Calculated properties

formula & case & method & remark & result \\
\hline
gas-phase oxidative addition RhCp(CO) + HF → RhHCpF(CO) & - & ωB97M-V//ωB97X-D3(BJ) & this method missed its lab check on transition metals' reaction enthalpies & H(products) − H(reactants) at 298 K -66.4 kJ/mol; Gibbs free energy of reaction at 100 °C and 1 bar -12.1 kJ/mol; Gibbs free energy of reaction at 200 °C and 1 bar 2.7 kJ/mol; Gibbs free energy of reaction at 300 °C and 1 bar 17.5 kJ/mol; Gibbs free energy of reaction at 400 °C and 1 bar 32.3 kJ/mol \\
gas-phase formation of Ti(CH$_3$)(NH$_2$)$_2$Cl and HCl from Ti(CH$_3$)(NH$_2$)Cl$_2$ and NH$_3$ by protonolysis & - & ωB97M-V//ωB97X-D3(BJ) & this method missed its lab check on transition metals' reaction enthalpies & H(products) − H(reactants) at 298 K 81.1 kJ/mol; Gibbs free energy of reaction at 100 °C and 1 bar 78.6 kJ/mol; Gibbs free energy of reaction at 200 °C and 1 bar 77.5 kJ/mol; Gibbs free energy of reaction at 300 °C and 1 bar 76.2 kJ/mol; Gibbs free energy of reaction at 400 °C and 1 bar 74.6 kJ/mol \\
the gas-phase protolysis TaBr3F2 + HF → TaBr2F3 + HBr & - & PW6B95-D3(BJ)//ωB97X-D3(BJ) & the same calculation in ωB97M-V missed its lab check on transition metals' reaction enthalpies & H(products) − H(reactants) at 298 K -25.5 kJ/mol \\
the gas-phase protolysis Ta(CH3)3Cl2 + PH3 → Ta(CH3)2(PH2)Cl2 + CH4 & - & PBE0-D3(BJ)//ωB97X-D3(BJ) & the same calculation in ωB97M-V missed its lab check on transition metals' reaction enthalpies & H(products) − H(reactants) at 298 K -50.4 kJ/mol \\
gas-phase formation of GaH$_3$ and SiH$_3$CH$_2$CH$_3$ from GaH$_2$(C$_2$H$_5$) and SiH$_4$ via ligand exchange & - & r²SCAN-D4//ωB97X-D3(BJ) & not checked against measurements & H(products) − H(reactants) at 298 K -10.6 kJ/mol \\
the gas-phase abstraction Rh(Me-amd)(CO)2 + Cl → Rh(CH3NC(CH3)NCH2)(CO)2 + HCl & Me-amd: N,N'-dimethylacetamidinate & ωB97M-V//ωB97X-D3(BJ) & this method missed its lab check on transition metals' reaction enthalpies & H(products) − H(reactants) at 298 K -74.3 kJ/mol; Gibbs free energy of reaction at 100 °C and 1 bar -80.3 kJ/mol; Gibbs free energy of reaction at 200 °C and 1 bar -82.4 kJ/mol; Gibbs free energy of reaction at 300 °C and 1 bar -84.6 kJ/mol; Gibbs free energy of reaction at 400 °C and 1 bar -86.9 kJ/mol \\
gas-phase formation of RuO(C$_2$H$_5$)F$_3$ and Al(C$_2$H$_5$)$_2$F from RuOF$_4$ and Al(C$_2$H$_5$)$_3$ via ligand exchange & - & PW6B95-D3(BJ)//ωB97X-D3(BJ) & not checked against measurements & H(products) − H(reactants) at 298 K -270.5 kJ/mol \\
gas-phase formation of SiBr(CH$_3$)$_3$ and HCl from SiCl(CH$_3$)$_3$ and HBr by protonolysis & - & r²SCAN-D4//ωB97X-D3(BJ) & - & H(products) − H(reactants) at 298 K 4.6 kJ/mol \\
gas-phase formation of PtH$_4$F$_2$ and AlH$_2$F from PtH$_3$F$_3$ and AlH$_3$ via ligand exchange & - & PBE0-D3(BJ)//ωB97X-D3(BJ) & not checked against measurements; a species has a lower, rearranged form; strong spin-orbit coupling is left out; a species is a high-lying triplet, not what would really form & H(products) − H(reactants) at 298 K -281.4 kJ/mol \\
gas-phase formation of Al(CH$_3$)I$_2$ and CH$_4$ from Al(CH$_3$)$_2$I and HI by protonolysis & - & CCSD(T)//ωB97X-D3(BJ) & - & H(products) − H(reactants) at 298 K -147.1 kJ/mol \\
the gas-phase insertion ZrCl4 + SiHCl → Zr(SiHCl2)Cl3 & - & ωB97M-V//ωB97X-D3(BJ) & this method missed its lab check on transition metals' reaction enthalpies; the bond is only partly broken in the product & H(products) − H(reactants) at 298 K -86.6 kJ/mol; Gibbs free energy of reaction at 100 °C and 1 bar -29.9 kJ/mol; Gibbs free energy of reaction at 200 °C and 1 bar -14.0 kJ/mol; Gibbs free energy of reaction at 300 °C and 1 bar 1.8 kJ/mol; Gibbs free energy of reaction at 400 °C and 1 bar 17.5 kJ/mol \\
bimolecular gas-phase insertion step SiF$_2$ + SiF$_4$ → SiF$_3$SiF$_3$ & - & r²SCAN-D4//ωB97X-D3(BJ) & - & H(products) − H(reactants) at 298 K -131.7 kJ/mol \\
the gas-phase protolysis In(CH3O)2(CH3) + CH3OH → In(CH3O)3 + CH4 & - & r²SCAN-D4//ωB97X-D3(BJ) & - & H(products) − H(reactants) at 298 K -30.1 kJ/mol \\
gas-phase formation of TaH$_3$Cl$_2$ and AlH$_2$Cl from TaH$_2$Cl$_3$ and AlH$_3$ via ligand exchange & - & CCSD(T)//ωB97X-D3(BJ) & not checked against measurements & H(products) − H(reactants) at 298 K -17.4 kJ/mol \\
gas-phase reaction Al(CH$_3$CH(CH$_3$)O)(CH$_3$)$_2$ + CH$_3$CH$_2$OH → Al(CH$_3$CH(CH$_3$)O)(CH$_3$CH$_2$O)(CH$_3$) + CH$_4$ & - & r²SCAN-D4//ωB97X-D3(BJ) & - & H(products) − H(reactants) at 298 K -143.7 kJ/mol \\
gas-phase reaction RuClF(CO)3 + HF → RuF2(CO)3 + HCl & - & PW6B95-D3(BJ)//ωB97X-D3(BJ) & the same calculation in ωB97M-V missed its lab check on transition metals' reaction enthalpies & H(products) − H(reactants) at 298 K 54.3 kJ/mol \\
gas-phase oxidative addition Cu(acac) + N2H4 → Cu(acac)(NH2)2 & acac: acetylacetonate & r²SCAN-D4//ωB97X-D3(BJ) & the same calculation in ωB97M-V missed its lab check on transition metals' reaction enthalpies & H(products) − H(reactants) at 298 K -133.8 kJ/mol \\
gas-phase formation of Ti(C$_2$H$_5$)$_2$Cl$_2$ and Zn(C$_2$H$_5$)Cl from Ti(C$_2$H$_5$)Cl$_3$ and Zn(C$_2$H$_5$)$_2$ via ligand exchange & - & PW6B95-D3(BJ)//ωB97X-D3(BJ) & not checked against measurements & H(products) − H(reactants) at 298 K 8.2 kJ/mol \\
gas-phase ligand-exchange reaction Si(OCH3)4 + AlCl3 → SiCl(OCH3)3 + Al(CH3O)Cl2 & - & ωB97M-V//ωB97X-D3(BJ) & not checked against measurements & H(products) − H(reactants) at 298 K 25.3 kJ/mol; Gibbs free energy of reaction at 100 °C and 1 bar 18.6 kJ/mol; Gibbs free energy of reaction at 200 °C and 1 bar 16.6 kJ/mol; Gibbs free energy of reaction at 300 °C and 1 bar 14.5 kJ/mol; Gibbs free energy of reaction at 400 °C and 1 bar 12.4 kJ/mol \\
gas-phase formation of VCl$_3$I and SiH$_2$ClI from VCl$_4$ and SiH$_2$I$_2$ via ligand exchange & - & PW6B95-D3(BJ)//ωB97X-D3(BJ) & not checked against measurements & H(products) − H(reactants) at 298 K -13.2 kJ/mol \\
gas-phase reaction of NbF$_5$ with CH$_3$C(O)OH to form Nb(CH$_3$C(O)O)F$_4$ by proton transfer and HF elimination & - & ωB97M-V//ωB97X-D3(BJ) & this method missed its lab check on transition metals' reaction enthalpies & H(products) − H(reactants) at 298 K -6.4 kJ/mol; Gibbs free energy of reaction at 100 °C and 1 bar 3.3 kJ/mol; Gibbs free energy of reaction at 200 °C and 1 bar 6.0 kJ/mol; Gibbs free energy of reaction at 300 °C and 1 bar 8.6 kJ/mol; Gibbs free energy of reaction at 400 °C and 1 bar 11.0 kJ/mol \\
gas-phase formation of Ta(OH)$_2$Br$_3$ and HBr from Ta(OH)Br$_4$ and H$_2$O by protonolysis & - & ωB97M-V//ωB97X-D3(BJ) & this method missed its lab check on transition metals' reaction enthalpies & H(products) − H(reactants) at 298 K -16.2 kJ/mol; Gibbs free energy of reaction at 100 °C and 1 bar -13.4 kJ/mol; Gibbs free energy of reaction at 200 °C and 1 bar -13.2 kJ/mol; Gibbs free energy of reaction at 300 °C and 1 bar -13.2 kJ/mol; Gibbs free energy of reaction at 400 °C and 1 bar -13.3 kJ/mol \\
the gas-phase silylation Ni(EtCp)2 + SiH4 → Ni(EtCp)(SiH3) + EtCpH & EtCpH: 1-ethylcyclopentadiene & ωB97M-V//ωB97X-D3(BJ) & not checked against measurements & H(products) − H(reactants) at 298 K 141.8 kJ/mol; Gibbs free energy of reaction at 100 °C and 1 bar 121.2 kJ/mol; Gibbs free energy of reaction at 200 °C and 1 bar 115.3 kJ/mol; Gibbs free energy of reaction at 300 °C and 1 bar 109.5 kJ/mol; Gibbs free energy of reaction at 400 °C and 1 bar 103.7 kJ/mol \\
gas-phase formation of Ru(OH)$_2$F$_3$ and HF from Ru(OH)F$_4$ and H$_2$O by protonolysis & - & PW6B95-D3(BJ)//ωB97X-D3(BJ) & the same calculation in ωB97M-V missed its lab check on transition metals' reaction enthalpies & H(products) − H(reactants) at 298 K -27.2 kJ/mol \\
gas-phase formation of Ta(CH$_3$O)$_2$(OH)$_3$ and CH$_3$OH from Ta(CH$_3$O)$_3$(OH)$_2$ and H$_2$O by protonolysis & - & CCSD(T)//ωB97X-D3(BJ) & the same calculation in ωB97M-V missed its lab check on transition metals' reaction enthalpies & H(products) − H(reactants) at 298 K 12.7 kJ/mol \\
the gas-phase ligand exchange NiHCl + BH3 → NiH2 + BH2Cl & - & r²SCAN-D4//ωB97X-D3(BJ) & not checked against measurements; a ground state's spin is unsure & H(products) − H(reactants) at 298 K 45.5 kJ/mol \\
the gas-phase abstraction SiH2Cl2 + F → SiHCl2 + HF & - & CCSD(T)//ωB97X-D3(BJ) & - & H(products) − H(reactants) at 298 K -179.9 kJ/mol \\
gas-phase formation of Ga(CH$_3$S)(CH$_3$)$_2$ and CH$_4$ from Ga(CH$_3$)$_3$ and CH$_3$SH by protonolysis & - & ωB97M-V//ωB97X-D3(BJ) & - & H(products) − H(reactants) at 298 K -107.4 kJ/mol; Gibbs free energy of reaction at 100 °C and 1 bar -98.8 kJ/mol; Gibbs free energy of reaction at 200 °C and 1 bar -96.2 kJ/mol; Gibbs free energy of reaction at 300 °C and 1 bar -93.6 kJ/mol; Gibbs free energy of reaction at 400 °C and 1 bar -90.8 kJ/mol \\
gas-phase formation of Si(CH$_3$)$_4$ and Al(CH$_3$O)(CH$_3$)$_2$ from Si(CH$_3$)$_3$(OCH$_3$) and Al(CH$_3$)$_3$ via ligand exchange & - & PW6B95-D3(BJ)//ωB97X-D3(BJ) & not checked against measurements & H(products) − H(reactants) at 298 K -37.8 kJ/mol \\
gas-phase formation of InH$_3$ and HF from InH$_2$F and H$_2$ by protonolysis & - & PBE0-D3(BJ)//ωB97X-D3(BJ) & - & H(products) − H(reactants) at 298 K 60.2 kJ/mol \\
the gas-phase silylation MoI4 + SiHCl3 → Mo(SiCl3)I3 + HI & - & ωB97M-V//ωB97X-D3(BJ) & not checked against measurements & H(products) − H(reactants) at 298 K 79.1 kJ/mol; Gibbs free energy of reaction at 100 °C and 1 bar 85.7 kJ/mol; Gibbs free energy of reaction at 200 °C and 1 bar 88.0 kJ/mol; Gibbs free energy of reaction at 300 °C and 1 bar 90.3 kJ/mol; Gibbs free energy of reaction at 400 °C and 1 bar 92.6 kJ/mol \\
vapor-phase conversion of VOCl$_3$ and SiCl$_3$ into VOCl$_2$ and SiCl$_4$ by an abstraction mechanism & - & r²SCAN-D4//ωB97X-D3(BJ) & the same calculation in ωB97M-V missed its lab check on transition metals' reaction enthalpies & H(products) − H(reactants) at 298 K -90.6 kJ/mol \\